| Crystal | Case | Theory | Remark | Result | experiment |
|---|---|---|---|---|---|
| rutile (titania) | - | DD-PBE0 on r2SCAN+rVV10 geometries | - | theoretical band gap 3.0 eV | band gap = 3.0 eV (rutile) |
| amorphous Al2O3 with 7.2 OH per nm² | reaction MoCl5 → MoCl4* + Cl* at a full inhibitor layer of dichlorodimethylsilane (bound by SiMe2Cl2 + H* → SiC2H6Cl* + HCl; 3.6 per nm²), less one molecule per cell,, 1.11 nm² cell | rev-vdW-DF2//r2SCAN+rVV10 | not checked against measurements; one patch of a glass that a learned potential made; the slab has a lower form | energy of the transition state with respect to the separated reactants 0.77 eV; ΔE‡ (from the adsorbed state) 1.33 eV; TS energy on the inhibited surface relative to that on the uninhibited surface, each at its best site 2.18 eV | - |
| layered hexagonal (held flat) GaN with Lu on 16.7% of the cation sites | clamped to the wurtzite phase's (0001) plane at +1% biaxial strain, one quasi-random Ga40Lu8N48 cell | GGA-PBEsol | not checked against measurements | total energy difference with respect to the wurtzite-phase film 383.1 meV per formula unit | - |
| beta-trisilicon tetranitride | substitutional erbium impurity at the silicon site, charge -1, no free-carrier scattering, 1e20 defects/cm³, 300 K, relaxation-time approximation | r2SCAN + T-matrix and Boltzmann transport | this method missed its lab check on dopants that give free carriers; the defect's scattering is probably a little low; this method makes the pure crystal's conductivity far too high | upper cutoff frequency for 50% of the cumulative phonon thermal conductivity 5.4 THz; phonon mean free path (MFP) at which cumulative κ reaches 50% of the total 35 nm | - |
| the aqueous cleavage of the Sn-O bond of Sn(OH)3-OSn(OH)3 (a cluster model of SnO2) by HF2⁻ with NH4⁺ | 3 further explicit waters, etchant at 1 mol/L, its parts already together, a path on which the metal first binds the new group | r2SCAN-D4/SMD//B3LYP-D4 | this method missed its lab check; the metal has fewer neighbors than in many solids, so may react far more easily than its film; the metal may hold too few waters; ωB97M-V's barriers on metals are below measured ones; forms with a further bridge, which can be much lower, were left out | Δ‡G at 25 °C (greatest increase from the reactants or any preceding local minimum) 49.9 kJ mol⁻¹; log10 k (Eyring, per bond, k in s⁻¹, 25 °C, 1 M preassociated etchant) 4.1 | - |
| C2 on the Sc/Si-terminated ScSi(010) surface (c < a < b setting) | - | rev-vdW-DF2 | - | net Bader charge of the adsorbate -2.09 e; work function change upon adsorption at one adsorbate per 1.16 nm² 0.31 eV; ω_max of the adsorbate (harmonic) 1409 cm-1 | - |
| α-cristobalite SiO2(101) slab with single (Q3) silanols at a coverage of 4.9 nm⁻² | surface O atom (bonded to Si, and to Si of the adsorbate; 0.1 Å above the adsorbate-free surface's top heavy atom) beside the adsorbed product of the step O-SiH2(NEt2)* + H → O-SiH(NEt2)* + H2 (earlier: SiH2(NEt2)2 binds at O-H and loses NEt2 as HNEt2), coverage 0.61 per nm² | r2SCAN on r2SCAN+rVV10 geometries | the product may have lower forms | Bader effective charge of oxygen in the ground state -1.63 e; Bader charge of O with the core hole (hole charge included) -0.92 e | - |
| amorphous Ga2O3 (a-Ga2O3) | O atom (bonded to 3 Ga; 2.58 Å from the defect) at an O vacancy (charge 0; the missing O was bonded to 3 Ga; nearest metals Ga at 1.4 Å, Ga at 1.5 Å, Ga at 2.3 Å, Ga at 3.2 Å and Ga at 3.6 Å) | LAK on r2SCAN geometries | such values missed their lab check; a learned potential made the glass | ¹⁷O QCC (C_Q) 5.39 MHz | - |